First-principles data

We ran LDA on Si at a substitutional site (Si_{Au}) in cubic Au in Fm-3m (sublattice concentration 1/27) and found that its average DOS within approximately ±0.4 eV of the Fermi level is 0.330 states/eV per atom.
We ran HSE06 on Se substituting for S (site 2 of 4) in Y5S7 in C2/m (1 in 21) and found that its substitution energy is 0.5 eV.
When a neutral Ta-on-Ag antisite (Ta_{Ag}) (next to 6 Ag, 2 Al and 4 Ti) in tetragonal Ag3 Al6 Ta1 Ti2 in I4mm (48-atom host supercell, chemical potentials taken from the elemental phases) is calculated with PET-MAD-S 1.6 (machine-learned potential), the ΔE_f is 0.7 eV.
When a neutral Cs monovacancy (V_{Cs}) (5-fold site) in triclinic Cs3 Mn1 O3 in P1 (28-atom host supercell, chemical potentials taken from the elemental phases) is calculated with LDA (remark: doubtful: it includes the strain energy of another functional's geometry), the ΔE_f is 1.0 eV.
When a 2D sheet of monoclinic ordered W0.5Mo0.5SSe in C2/m (3 monolayers) is calculated with HSE06+D3, the cleavage energy E_cl is 0.3 J/m^2.
We ran HSE06 on the trigonal Ni2 Rh1 Te6(10-10) surface in P-31m (17.5 Å thick layer) and found that its work function Φ is 5.2 eV.
We ran r²SCAN+D3(BJ) on Al substituting for Pt in TiPtS4 in P-3m1 (1 in 6) and found that its substitution energy is -1.5 eV.
We ran r²SCAN+SOC on a neutral B vacancy (site 1 of 3) in ScNbB3 in Cmcm (50-atom cell) and found that its average DOS within approximately ±0.4 eV of the Fermi level is 0.301 states/eV per atom.
We ran PBEsol on a neutral Sb-on-Ga antisite (site 3 of 7) in Ga7AlAs7Sb in R3m (48-atom cell, from the pure elements) and found that its ΔE_f is 2.3 eV.
We ran HSE06 on the (100) surface of Fe4Pt4Ni in I4/mmm (12.1 Å film) and found that its work function Φ is 4.5 eV.
We ran HSE12s on triclinic ordered Mg4.5Cd0.5Au3 in P1 (middle impurity pair) (remark: doubtful) and found that its average DOS within approximately ±0.4 eV of the Fermi level is 0.286 states/eV per atom.
We ran r²SCAN on a Sn-for-Fe substitution (Sn_{Fe}) in Rh2O3(II)-type Fe2O3 (sublattice concentration 1/16) and found that its cell length a is 7.408 Å, its b is 5.069 Å, its unit cell dimension c is 5.208 Å and its relative change in volume per atom is -2.441 %.
When the orthorhombic Ga1 Ir2 Ni5(110) surface in Fmmm (4.2 Å thick layer) is calculated with PBEsol, the average DOS within approximately ±0.2 eV of the Fermi level is 1.584 states/eV per atom, the spin polarization P close to the Fermi level is -17.28 % and the maximum local spin moment is 0.479 Bohr magnetons.
When SnC7 in P-43m is calculated with PBEsol, the empirical-model Hv is 30.86 GPa, the aggregate compressional wave velocity V_P is 10.26 km s⁻¹, the polycrystalline shear wave velocity is 6.219 km s⁻¹ and the elastic-constant Debye temperature T_D is 1025 K.
We ran PBEsol on the (0001) surface of PtPd3Cu3 in R-3 (8.7 Å film) and found that its work function Φ is 5.3 eV.
When S substituting for Br (next to 2 Ca) in Rb2CaBr4 in C2/m (1 in 20) is calculated with WC, the total magnetic moment per cell is 1 Bohr magnetons and the maximum local spin moment is 0.851 Bohr magnetons.